Calculated properties

* HfTiPt3Ni3 (Fmmm): BEEF-vdW (remark: doubtful: it includes the strain energy of another functional's geometry) energy of mixing ΔE_mix (reference states: Ti2Pt3Ni3 and Hf2Pt3Ni3, both in space group Pmmm) 9.318 meV/atom